Computed values

formula & space group & functional & result & measured \\
\hline
ordered CaAs$_{1.75}$P$_{0.25}$ & Cm, no. 8 & MACE-MPA-0 (machine-learned potential) & modulus of rigidity (Hill average) 25.54 GPa; aggregate Young's modulus Y (VRH) 65.10 GPa; maximum zone-centre vibrational frequency of the computational cell 226.4 cm-1; energy of mixing ΔE$_{mix}$ (reference states: CaAs$_2$ and CaP$_2$, both in space group P21/m) 9.108 meV per atom; Poisson's ratio (Hill) 0.274; v$_L$ (polycrystal) 4.334 km s⁻¹ & - \\
Bi$_2$In$_4$Li$_2$SeS$_3$ & C2, no. 5 & PET-OMAD-S (machine-learned potential) & modulus of rigidity (Hill average) 11.62 GPa; aggregate Young's modulus Y (VRH) 31.35 GPa; maximum zone-centre vibrational frequency of the computational cell 374.9 cm-1; energy of mixing ΔE$_{mix}$ (reference states: LiIn$_2$BiSe$_2$ and LiIn$_2$BiS$_2$, both in space group I$\bar{4}$m2) 0.318 meV per atom; Poisson's ratio (Hill) 0.349; v$_L$ (polycrystal) 3.051 km s⁻¹ & - \\
Bi3SbO6 & Pc & SevenNet-0 (machine-learned potential) & modulus of rigidity (Hill average) 22.86 GPa; aggregate Young's modulus Y (VRH) 56.63 GPa; maximum zone-centre vibrational frequency of the computational cell 522.4 cm-1; Poisson's ratio (Hill) 0.238; v$_L$ (polycrystal) 2.840 km s⁻¹; polycrystalline transverse sound velocity 1.664 km s⁻¹ & - \\
MnCoCdSi & P4mm & MACE-MPA-0 (machine-learned potential) & modulus of rigidity (Hill average) 61.06 GPa; aggregate Young's modulus Y (VRH) 154.8 GPa; C$_{11}$ 180.4 GPa; C$_{12}$ 66.28 GPa; C$_{13}$ 81.38 GPa; C$_{33}$ 180.0 GPa & - \\
Cr2Fe & Fmmm & SevenNet-0 (machine-learned potential) & modulus of rigidity (Hill average) 47.56 GPa; aggregate Young's modulus Y (VRH) 130.9 GPa; Poisson's ratio (Hill) 0.377; v$_L$ (polycrystal) 5.577 km s⁻¹; polycrystalline transverse sound velocity 2.480 km s⁻¹; elastic Debye temperature θ$_D$ 369.8 K & - \\
HgCd$_2$Te$_3$ & Cmc2$_1$, no. 36 & r2SCAN & modulus of rigidity (Hill average) 13.60 GPa; aggregate Young's modulus Y (VRH) 36.65 GPa; energy of mixing ΔE$_{mix}$ (reference states: CdTe and HgTe, both in space group P63mc) 3.852 meV per atom; Poisson's ratio (Hill) 0.348; v$_L$ (polycrystal) 3.038 km s⁻¹; polycrystalline transverse sound velocity 1.466 km s⁻¹ & - \\
IrScLu$_5$O$_{12}$ & P1, no. 1 & MACE-MPA-0+D3(BJ) (machine-learned potential) & modulus of rigidity (Hill average) 67.82 GPa; aggregate Young's modulus Y (VRH) 178.1 GPa; maximum zone-centre vibrational frequency of the computational cell 655.8 cm-1; energy of mixing ΔE$_{mix}$ (reference states: Sc$_6$IrO$_{12}$ and Lu$_6$IrO$_{12}$, both in space group R$\bar{3}$) 2.865 meV per atom; Poisson's ratio (Hill) 0.313; v$_L$ (polycrystal) 5.213 km s⁻¹ & - \\
SnAu$_4$Y & P4/mmm, no. 123 & PET-OMat-S (machine-learned potential) & modulus of rigidity (Hill average) 26.85 GPa; aggregate Young's modulus Y (VRH) 73.10 GPa; C$_{11}$ 110.7 GPa; C$_{12}$ 76.16 GPa; C$_{13}$ 64.33 GPa; C$_{33}$ 168.4 GPa & - \\
ilmenite-type LiNbO3 & R-3 & PBEsol & modulus of rigidity (Hill average) 39.92 GPa; aggregate Young's modulus Y (VRH) 104.1 GPa; C$_{11}$ 219.8 GPa; C$_{12}$ 108.1 GPa; C$_{13}$ 20.87 GPa; C$_{33}$ 125.4 GPa & LiNbO3 (R3c): shear modulus 68 GPa, Young's modulus 170 GPa \\
AgRaSF & P4/nmm, no. 129 & PET-MAD-S 1.6 (machine-learned potential) & modulus of rigidity (Hill average) 18.01 GPa; aggregate Young's modulus Y (VRH) 48.17 GPa; C$_{11}$ 86.32 GPa; C$_{12}$ 27.26 GPa; C$_{13}$ 39.60 GPa; C$_{33}$ 60.74 GPa & - \\
Ag2HgSI2 & Cmc21 & r2SCAN & modulus of rigidity (Hill average) 6.28 GPa; aggregate Young's modulus Y (VRH) 17.45 GPa; Poisson's ratio (Hill) 0.389; v$_L$ (polycrystal) 2.375 km s⁻¹; polycrystalline transverse sound velocity 1.013 km s⁻¹; elastic Debye temperature θ$_D$ 107.6 K & - \\
In2SeS & P63mc & rVV10 & modulus of rigidity (Hill average) 14.65 GPa; aggregate Young's modulus Y (VRH) 37.77 GPa; C$_{11}$ 64.83 GPa; C$_{12}$ 23.25 GPa; C$_{13}$ 15.78 GPa & - \\
Zn$_4$SeS$_2$Te & I$\bar{4}$, no. 82 & SevenNet-l3i5 (machine-learned potential) & modulus of rigidity (Hill average) 23.23 GPa; aggregate Young's modulus Y (VRH) 61.79 GPa; maximum zone-centre vibrational frequency of the computational cell 277.1 cm-1; energy of mixing ΔE$_{mix}$ (reference states: Zn$_4$Se$_3$Te and Zn$_4$S$_3$Te, both in space group I$\bar{4}$2m) -1.502 meV per atom; Poisson's ratio (Hill) 0.330; v$_L$ (polycrystal) 4.387 km s⁻¹ & - \\
Ir$_3$Cr & Pm$\bar{3}$m, no. 221 & MACE-MPA-0 (machine-learned potential) & modulus of rigidity (Hill average) 231.0 GPa; aggregate Young's modulus Y (VRH) 566.0 GPa; C$_{11}$ 602.5 GPa; C$_{12}$ 213.8 GPa; C$_{44}$ 259.2 GPa; Poisson's ratio (Hill) 0.225 & - \\
Al$_5$RuMn$_2$ & Imm2, no. 44 & PET-OMat-S (machine-learned potential) & modulus of rigidity (Hill average) 64.56 GPa; aggregate Young's modulus Y (VRH) 166.6 GPa; maximum zone-centre vibrational frequency of the computational cell 390.8 cm-1; energy of mixing ΔE$_{mix}$ (reference states: Mn$_3$Al$_5$ and Ru$_3$Al$_5$, both in space group P4/mmm) 11.38 meV per atom; Poisson's ratio (Hill) 0.290; v$_L$ (polycrystal) 6.413 km s⁻¹ & - \\
Nb3V2Tl & Cmmm & PET-OMat-S (machine-learned potential) & modulus of rigidity (Hill average) 44.59 GPa; aggregate Young's modulus Y (VRH) 121.6 GPa; maximum zone-centre vibrational frequency of the computational cell 247.9 cm-1; energy of mixing ΔE$_{mix}$ (reference states: V$_5$Tl and Nb$_5$Tl, both in space group Cmmm) 72.78 meV per atom; Poisson's ratio (Hill) 0.364; v$_L$ (polycrystal) 4.751 km s⁻¹ & - \\
In$_3$CuAgAu & C2/m, no. 12 & MACE-MPA-0 (machine-learned potential) & modulus of rigidity (Hill average) 6.90 GPa; aggregate Young's modulus Y (VRH) 19.97 GPa; Poisson's ratio (Hill) 0.446; v$_L$ (polycrystal) 2.717 km s⁻¹; polycrystalline transverse sound velocity 0.848 km s⁻¹; elastic Debye temperature θ$_D$ 105.0 K & - \\
ordered Hf$_{0.5}$Ti$_{0.5}$N & P6$_3$/mmc, no. 194 & PET-OMAD-S (machine-learned potential) & modulus of rigidity (Hill average) 154.6 GPa; aggregate Young's modulus Y (VRH) 383.5 GPa; C$_{11}$ 446.7 GPa; C$_{12}$ 145.6 GPa; C$_{13}$ 140.0 GPa; C$_{33}$ 468.3 GPa & - \\
Si3GeS8 & I-42m & MACE-MPA-0+D3(BJ) (machine-learned potential) & modulus of rigidity (Hill average) 15.19 GPa; aggregate Young's modulus Y (VRH) 38.29 GPa; maximum zone-centre vibrational frequency of the computational cell 567.6 cm-1; energy of mixing ΔE$_{mix}$ (reference states: GeS$_2$ and SiS$_2$, both in space group P42/nmc) -4.167 meV per atom; Poisson's ratio (Hill) 0.260 & - \\
ZnHg$_2$STe$_2$ & I$\bar{4}$m2, no. 119 & PBEsol & modulus of rigidity (Hill average) 16.76 GPa; aggregate Young's modulus Y (VRH) 45.20 GPa; C$_{11}$ 78.61 GPa; C$_{12}$ 28.09 GPa; C$_{13}$ 42.54 GPa; C$_{33}$ 63.41 GPa & - \\
ordered W$_{0.5}$Mo$_{0.5}$Ru$_3$ & P$\bar{3}$m1, no. 164 & PET-OMAD-S (machine-learned potential) & modulus of rigidity (Hill average) 140.8 GPa; aggregate Young's modulus Y (VRH) 365.9 GPa; C$_{11}$ 491.1 GPa; C$_{12}$ 221.4 GPa; C$_{13}$ 184.1 GPa; C$_{33}$ 572.4 GPa & - \\
Mo$_4$AlTa$_3$Nb$_8$ & Pm$\bar{3}$m, no. 221 & PET-OMat-S (machine-learned potential) & modulus of rigidity (Hill average) 35.82 GPa; aggregate Young's modulus Y (VRH) 101.0 GPa; maximum zone-centre vibrational frequency of the computational cell 295.2 cm-1; energy of mixing ΔE$_{mix}$ (reference states: Nb$_2$AlMo and Nb$_2$TaMo, both in space group Fm$\bar{3}$m) -22.65 meV per atom; Poisson's ratio (Hill) 0.410; v$_L$ (polycrystal) 4.824 km s⁻¹ & - \\
ZnAuTi$_4$C$_2$ & P$\bar{6}$m2, no. 187 & PET-OMAD-S (machine-learned potential) & modulus of rigidity (Hill average) 65.10 GPa; aggregate Young's modulus Y (VRH) 168.7 GPa; C$_{11}$ 247.0 GPa; C$_{12}$ 94.10 GPa; C$_{13}$ 81.60 GPa; C$_{33}$ 233.0 GPa & - \\
NiFe$_3$Mn & R3m, no. 160 & MEAM (force field) & modulus of rigidity (Hill average) 50.21 GPa; aggregate Young's modulus Y (VRH) 136.9 GPa; C$_{11}$ 260.5 GPa; C$_{12}$ 132.7 GPa; C$_{13}$ 112.9 GPa; C$_{33}$ 270.8 GPa & - \\